{"compound": "SrAuSi2", "space_group": "Cmcm", "system": "in the unit cell of SrPdSi2", "method": "PBEsol", "density of states within about 0.2 eV of the Fermi level [states/eV per atom]": 0.352}
{"compound": "FeAu4PdSb", "space_group": "P4/mmm", "method": "PBEsol", "remark": "not the ground state", "density of states within about 0.4 eV of the Fermi level [states/eV per atom]": 0.795, "largest spin moment on one atom [μB]": 3.132}
{"compound": "BaHSI", "space_group": "P63mc", "method": "SevenNet-0 (machine-learned potential)", "elastic constant C44 [GPa]": 1.94, "Poisson's ratio (Hill average)": 0.401, "longitudinal speed of sound in a polycrystal [km/s]": 2.261, "transverse speed of sound in a polycrystal [km/s]": 0.921, "elastic Debye temperature [K]": 95.11}
{"compound": "Nb3Cr5", "space_group": "Cmmm", "method": "PET-OMat-S (machine-learned potential)", "formation energy [eV per atom]": 0.11}